Calculated properties

crystal  system  theory  remark  transition-state energy relative to that on the clean surface, both referenced to the gas phase [eV]
ALD surface step Ir(CH₂CHCH₂)₃* + H* → Ir(CH₂CHCH₂)₂* + CH₃CHCH₂* on Ir(211) with 5.5 nm⁻² of preadsorbed H  A = 1.82 nm²  rev-vdW-DF2  this method missed its lab check on clean surfaces' barriers; only an estimate, as no saddle converged; the clean surface's cell may differ in width; the clean surface's value is doubtful  1.57